Computed values

Within HSE06 on r²SCAN geometries, an O atom (bonded to 1 In and 2 Ga; 3.29 Å from the defect) at an O vacancy (charge +2; the missing O was bonded to 1 In, 1 Ga and 2 Zn; nearest metals Zn at 1.8 Å, Zn at 1.8 Å, Ga at 2.7 Å, In at 3.0 Å and Zn at 3.0 Å) in amorphous InGaZnO<sub>4</sub> quenched at 3 K/ps (remark: such values missed their lab check; a learned potential made the glass; includes a lasting rearrangement of the glass) is found to have a quadrupole coupling C_Q of ¹⁷O of 3.83 MHz. An O atom (bonded to 3 In; to 4 In without the defect; 2.87 Å from the defect) at interstitial H (charge -1; as a hydroxyl; nearest metals Ga at 2.5 Å, In at 2.6 Å, In at 2.9 Å, Ga at 3.0 Å and In at 3.1 Å) in amorphous indium-gallium oxide (3:1 In:Ga) was studied in r2SCAN meta-GGA (remark: such values missed their lab check; a learned potential made the glass; metals trap two of the electrons, and in HSE06 such forms are almost never as stable as charge +1), where its quadrupole coupling C_Q of ¹⁷O equals 4.67 MHz and its field-gradient asymmetry η equals 0.88. An O atom (neighbours In at 2.15 Å (which has 3 O), In at 2.17 Å (5 O), In at 2.19 Å (5 O), In at 2.37 Å (6 O); 2.45 Å from the defect) at an O vacancy (charge 0; the missing O was bonded to 3 In; nearest metals In at 1.5 Å, In at 1.9 Å, In at 2.6 Å, In at 3.0 Å and In at 3.5 Å) in amorphous In-Ga-Zn oxide (In:Ga:Zn = 10:1:1) was studied in HSE06 on r²SCAN geometries (remark: such values missed their lab check; a learned potential made the glass), where its quadrupole coupling C_Q of ¹⁷O equals 1.74 MHz and its field-gradient asymmetry η equals 0.41. An O atom (bonded to 3 In and 1 Zn; 3.22 Å from the defect) at an O vacancy holding one H (charge +1; as H on metal; the missing O was bonded to 2 In, 1 Ga and 1 Zn; nearest metals In at 2.1 Å, Ga at 2.1 Å, In at 2.2 Å, Zn at 2.4 Å and Zn at 3.4 Å) in amorphous InGaZnO_x (In/Ga/Zn molar ratio 4/1/1) was studied in HSE06 on r²SCAN geometries (remark: such values missed their lab check; a learned potential made the glass), where its quadrupole coupling C_Q of ¹⁷O equals -3.64 MHz. An O atom (bonded to 1 In and 3 Zn; 3.72 Å from the defect) at an O vacancy holding one H (charge +1; as H on metal; the missing O was bonded to 1 In, 1 Ga and 1 Zn; nearest metals Ga at 1.9 Å, Zn at 2.3 Å, In at 2.6 Å, Zn at 3.0 Å and In at 3.5 Å) in amorphous InGaZnO_x (In/Ga/Zn molar ratio 4/2/3) was studied in LAK on r²SCAN geometries (remark: such values missed their lab check; a learned potential made the glass; the sign means little, as η is near 1), where its quadrupole coupling C_Q of ¹⁷O equals -2.07 MHz. Within LAK on r²SCAN geometries, an O atom (bonded to 1 In and 2 Ga; 2.89 Å from the defect) at an O vacancy (charge +2; the missing O was bonded to 3 In and 1 Zn; nearest metals In at 2.2 Å, In at 2.2 Å, In at 2.4 Å, Zn at 2.9 Å and In at 3.6 Å) in amorphous In-Ga-Zn oxide (In:Ga:Zn = 2:1:1) (remark: such values missed their lab check; a learned potential made the glass; includes a lasting rearrangement of the glass) is found to have a quadrupole coupling C_Q of ¹⁷O of 4.37 MHz. Within HSE06 on r²SCAN geometries, an O atom (bonded to 1 In, 1 Ga and 1 Zn; 3.25 Å from the defect) at an O vacancy holding one H (charge +1; as H on metal; the missing O was bonded to 1 In, 1 Ga and 1 Zn; nearest metals Ga at 2.0 Å, Zn at 2.3 Å, In at 2.7 Å, Zn at 3.3 Å and Zn at 3.5 Å) in amorphous InGaZnO_x (In/Ga/Zn molar ratio 1/3/6) (remark: such values missed their lab check; a learned potential made the glass; includes a lasting rearrangement of the glass) is found to have a quadrupole coupling C_Q of ¹⁷O of 4.47 MHz.